Simulation summary

the reaction Ru(CH2CHCH2)2(cod)* → Ru(cyclo[CCH2CH2CHCHCH2CH2CH])(CH2CHCH2)2* + H* on Ru(0001), cod: 1,5-cyclooctadiene by optB88-vdW//rev-vdW-DF2 (remark: the same calculation in rev-vdW-DF2 missed its lab check; it probably has a faster way to split) => forward activation barrier from the adsorbed reactant 0.84 eV, transition-state energy relative to the gas-phase reactant -0.61 eV
Mo(111): cyclo[CH<sub>2</sub>CH<sub>2</sub>CH<sub>2</sub>CH<sub>2</sub>CH<sub>2</sub>CH]* → cyclo[CH<sub>2</sub>CH<sub>2</sub>CH<sub>2</sub>CH<sub>2</sub>CHCH]* + H* by optB88-vdW//rev-vdW-DF2 (remark: the same calculation in rev-vdW-DF2 missed its lab check) => forward activation barrier from the adsorbed reactant 0.45 eV